Calculated properties

At the PBEsol level, Ni₁₅CoFe₄ (space group P4/mmm, no. 123) (-2% uniaxial strain along [110]) shows a D(E) averaged from about 0.4 eV below to about 0.4 eV above E_F of 0.989 states/eV per atom, a spin polarization near the Fermi level of -63.57 %, a largest local magnetic moment (spin contribution) of 2.854 Bohr magnetons, an energy relative to the unstrained structure of 4.072 meV/atom and an applied uniaxial stress (σ > 0 for tension) of -6.690 GPa.
At the r2SCAN level, SnFe₃Y₃ (space group Cmcm, no. 63) shows a D(E) averaged from about 0.4 eV below to about 0.4 eV above E_F of 0.898 states/eV per atom, a spin polarization near the Fermi level of -34.87 % and a largest local magnetic moment (spin contribution) of 2.665 Bohr magnetons.
According to HSE06, Ni₄PdIrGe₄Si₂ (space group I4mm, no. 107) (+2.4% biaxial strain in the (100) plane) has a D(E) averaged from about 0.4 eV below to about 0.4 eV above E_F of 0.342 states/eV per atom, an energy relative to the unstrained structure of 11.61 meV/atom and an average in-plane stress (tensile positive) of 5.556 GPa.
At the mTASK level, Mo₃NbTa₂ (space group I4/mmm, no. 139) shows a D(E) averaged from about 0.4 eV below to about 0.4 eV above E_F of 0.683 states/eV per atom.
According to PBEsol, SnCrS₂ (space group R3̄m, no. 166) (spins up-up-down) has a D(E) averaged from about 0.4 eV below to about 0.4 eV above E_F of 0.553 states/eV per atom, a spin polarization near the Fermi level of 18.98 %, a largest local magnetic moment (spin contribution) of 2.477 Bohr magnetons and a relative energy (ferromagnetic start = 0) of -0.851 meV per Cr atom.
At the TM level, WNbSe₅ (space group P2₁/m, no. 11) shows a D(E) averaged from about 0.4 eV below to about 0.4 eV above E_F of 0.203 states/eV per atom.
At the HSE06 level, GaNi₂S₄ (space group Fd3̄m, no. 227) shows a D(E) averaged from about 0.4 eV below to about 0.4 eV above E_F of 0.591 states/eV per atom.
At the r²SCAN+SOC level, Ru₃TiBa₄O₁₂ (space group R3̄m, no. 166) (remark: doubtful: the average over energy may be far from the value at the Fermi level itself, and can even change the other way) shows a D(E) averaged from about 0.4 eV below to about 0.4 eV above E_F of 0.303 states/eV per atom.
At the r2SCAN level, MoPb3S6Se2 (space group C2/m) shows a D(E) averaged from about 0.4 eV below to about 0.4 eV above E_F of 0.627 states/eV per atom.
At the PBEsol level, Pt₁₂Cr₃Mn (space group Im3̄m, no. 229) shows a D(E) averaged from about 0.4 eV below to about 0.4 eV above E_F of 1.065 states/eV per atom, a spin polarization near the Fermi level of 56.56 %, a G_VRH of 104.8 GPa, a VRH Young's modulus of 277.1 GPa, a C11 of 367.3 GPa and a C12 of 207.2 GPa.
At the vdW-DF-cx level, Mo₃TiSi₂C₆ (space group P3m1, no. 156) (remark: doubtful: the average over energy may be far from the value at the Fermi level itself, and can even change the other way) shows a D(E) averaged from about 0.4 eV below to about 0.4 eV above E_F of 0.441 states/eV per atom.
According to r2SCAN, Au₂Li₂Mg₆Ba (space group Amm2, no. 38) has a D(E) averaged from about 0.4 eV below to about 0.4 eV above E_F of 0.519 states/eV per atom.